formula & case & method & remark & ΔE‡ (from the adsorbed state) [eV] \\
\hline
bare Mo(110) & reaction MoO2Cl2 → MoOCl2* + O* at a full inhibitor layer of HCOOH (bound by HCOOH → CHO2* + ½ H2; 7.2 per nm²), 1.54 nm² cell & optB88-vdW//r2SCAN+rVV10 & not checked against measurements; from a constrained structure, not a true saddle; the adsorbed precursor is ionized, so this holds only at about one per cell & 0.55 \\